## chalcopyrite lithium aluminum telluride
r2SCAN+rVV10 results
formation energy: -0.83 eV per atom

## polonium dioxide (PoO2) (Fm-3m), (311) surface plane
r2SCAN results
surface energy: 0.55 J/m²

## LaMgNi2Ge2 (P-3m1)
r2SCAN results
volume: 17.6 Å³ per atom

## SrMn2F6 (P-31m)
r2SCAN+U+rVV10 results
remark: the magnetic order is undecided
largest atomic moment: 4.26 μB
magnetisation: 0.86 T
lead of parallel spins over the best other order: 0.0 meV per magnetic atom

## V2Ru3Be (P-3m1), (11-20) surface, sites: 2
RPA, on RPBE's structures results
adsorption energy of CO in the RPA: -1.72 eV

## Cr2Ta2O11 (R-3m)
r2SCAN+U+rVV10 results
theoretical band gap: 2.19 eV

## ScInS3 (P21/m)
r2SCAN+rVV10 results
volume: 22.0 Å³ per atom

## Nb3Mo (Pm-3n), (111) surface
r2SCAN results
surface energy: 2.48 J/m²